CoPdNi2 (space group Cm), neutral Ni-on-Co antisite, 36-atom cell / r²SCAN / density of states within about 0.4 eV of the Fermi energy 1.084 states/eV per atom / spin polarization around the Fermi energy -68.28 % / total magnetization of the cell 32.27 μ_B / maximum atom-resolved spin moment 2.098 μ_B
Ti₂Mn₂IrCoGe₂ (space group #115), substitutional Au on the Co site, 1 out of 4 / BEEF-vdW / density of states within about 0.4 eV of the Fermi energy 0.399 states/eV per atom / spin polarization around the Fermi energy 25.49 % / total magnetization of the cell 2.007 μ_B / maximum atom-resolved spin moment 0.568 μ_B
niobium molybdenum vanadium sulfide (Nb₂MoVS₈) (space group #187), substitutional Sb on the S site (site 1 of 4), doped with 3.12% antimony / EV93 / density of states within about 0.4 eV of the Fermi energy 0.391 states/eV per atom / spin polarization around the Fermi energy -14.91 % / total magnetization of the cell 6.021 μ_B / maximum atom-resolved spin moment 0.976 μ_B
Mg-Ag-Sn compound Mg₅AgSn₄ (space group #123) / r²SCAN (remark: doubtful) / density of states within about 0.4 eV of the Fermi energy 0.404 states/eV per atom
Cd₄SnS₄Se (space group #8) / v2-sregTM / density of states within about 0.4 eV of the Fermi energy 0.091 states/eV per atom
tantalum phosphide (TaP) (space group #11) / PBEsol / density of states within about 0.4 eV of the Fermi energy 0.462 states/eV per atom
rutile-type IrO₂, substitutional vanadium on the Ir site, 1 out of 8 / r²SCAN / density of states within about 0.4 eV of the Fermi energy 0.427 states/eV per atom / spin polarization around the Fermi energy 6.65 % / maximum atom-resolved spin moment 1.018 μ_B
lanthanum nickel gold arsenide (La₂Ni₃AuAs₄) (space group #115) / PBEsol / density of states within about 0.4 eV of the Fermi energy 0.441 states/eV per atom
hafnium oxide (Hf₄O) (space group #15), substitutional Zr on the Hf site (14-fold site), 1 out of 24 / PBEsol / density of states within about 0.4 eV of the Fermi energy 0.618 states/eV per atom
platinum tin antimonide (Pt₉Sn₂Sb) (space group #123), neutral N interstitial defect, 24-atom simulation cell / r²SCAN / density of states within about 0.4 eV of the Fermi energy 0.406 states/eV per atom
lanthanum tin germanide (La₅Sn₂Ge) (space group #55) / vdW-DF2 / density of states within about 0.4 eV of the Fermi energy 1.027 states/eV per atom
cubic Laves phase PuPt₂, neutral Pt antisite on the Pu site, 24-atom simulation cell / PBEsol / density of states within about 0.4 eV of the Fermi energy 2.143 states/eV per atom / spin polarization around the Fermi energy 76.74 % / total magnetization of the cell 35.23 μ_B / maximum atom-resolved spin moment 4.931 μ_B
platinum palladium nickel germanide (PtPd₂Ni₅Ge₈) (space group #6), substitutional Li on the Pd site (next to 6 Ge, 2 Ni and 2 Pt), 1 out of 4 / HSE12s / density of states within about 0.4 eV of the Fermi energy 0.241 states/eV per atom
lanthanum rhodium gold antimonide (La₂Rh₃AuSb₄) (space group #21) / mTASK / density of states within about 0.4 eV of the Fermi energy 0.403 states/eV per atom
Sc-Pd-Ag-Ga compound Sc₄Pd₂AgGa (space group #166), neutral Ag antisite on the Sc site (14-fold site), 32-atom simulation cell / r²SCAN / density of states within about 0.4 eV of the Fermi energy 0.603 states/eV per atom
Ge7Si4C (space group Cm), neutral Ge vacancy (site 2 of 7), 36-atom cell / PBEsol / density of states within about 0.4 eV of the Fermi energy 0.152 states/eV per atom
Zr2AgZn6 (space group P6/mmm), neutral Zr-on-Zn antisite, 27-atom cell / optB88-vdW / density of states within about 0.4 eV of the Fermi energy 0.550 states/eV per atom
zirconium vanadium oxide (ZrVO₄) (space group #13), neutral Zr antisite on the vanadium site, 24-atom simulation cell / PBEsol / density of states within about 0.4 eV of the Fermi energy 0.270 states/eV per atom / spin polarization around the Fermi energy 96.94 % / total magnetization of the cell 3 μ_B / maximum atom-resolved spin moment 0.782 μ_B
Hf-Ir-Cu compound Hf₄Ir₃Cu (space group #25) / PBEsol / density of states within about 0.4 eV of the Fermi energy 0.614 states/eV per atom
tantalum silicide (Ta₂Si) (space group #140), substitutional K on the Ta site, 1 out of 16 / HSE06 / density of states within about 0.4 eV of the Fermi energy 0.413 states/eV per atom
calcium scandium copper germanide (CaScCu₂Ge₂) (space group #164) / PBEsol / density of states within about 0.4 eV of the Fermi energy 0.367 states/eV per atom
MgLa14Bi (space group P4/mmm), neutral La vacancy (site 2 of 5), 32-atom cell / LDA / density of states within about 0.4 eV of the Fermi energy 1.370 states/eV per atom
Ta-Mo-Cu-Al compound TaMoCuAl₈ (space group #8), neutral Al monovacancy (next to 8 Al, 2 Cu and 2 Ta), 33-atom simulation cell / r2SCAN+SOC / density of states within about 0.4 eV of the Fermi energy 0.298 states/eV per atom
zirconium iridium antimonide (Zr₆IrSb₂) (space group #189) / r²SCAN / density of states within about 0.4 eV of the Fermi energy 0.747 states/eV per atom